Calculated properties

compound & space group & system & method & ΔH$_f$ [eV atom⁻¹] & measured \\
\hline
Zn$_{30}$OTe$_{24}$S$_5$ & Cm, #8 & - & HSEsol & -0.63 & - \\
ordered Cd$_{0.5}$Zn$_{0.5}$In$_2$Se$_2$S$_2$ & F-43m, #216 & - & r²SCAN+rVV10 & -0.77 & - \\
triclinic Zn₈Ge₆IrNbO₂₄ & P1̄ & no spin & r²SCANh & -1.70 & - \\
Na2FeS3 & P21 & - & r2SCAN & -0.83 & - \\
Dy5AsS5 & C2/m & - & r2SCAN & -2.29 & - \\
Mg$_2$Ni$_3$Pt & R-3m, #166 & - & r2SCAN & -0.36 & - \\
zirconium monogermanide & P2$_1$3, #198 & - & r2SCAN & -0.56 & - \\
CaSn3 & R-3m & - & r2SCAN & -0.34 & CaSn3 (Pm-3m): formation enthalpy = -180 kJ/mol \\
LiCu2Al & Fm-3m & - & r2SCAN & -0.21 & - \\
Mo$_7$Si$_{15}$BPO$_{48}$ & P1, #1 & - & r²SCAN+U & -2.64 & - \\
MgTi$_6$C$_3$O$_6$ & P-31m, #162 & - & r2SCAN & -2.33 & - \\
Bi$_6$SeO$_{12}$ & R-3, #148 & - & r2SCAN & -1.12 & - \\
RaB$_2$O$_4$ & Pbcn, #60 & - & r²SCAN+rVV10 & -2.86 & - \\
ordered LaCuTe$_{1.5}$Se$_{0.5}$ & P-1, #2 & - & r2SCAN & -1.29 & - \\
Ca$_4$GeSeS$_4$ & P2$_1$/m, #11 & - & r²SCAN+rVV10 & -2.01 & - \\
Co$_4$(HPO$_2$Cl)(H$_2$PO$_2$)$_3$Cl$_4$·4H$_2$O & P1, #1 & - & r²SCAN+U+rVV10 & -1.18 & - \\